When ScNb3O6 in R-3 is calculated with r²SCAN, the total magnetic moment per atom is 0.00 μB per atom.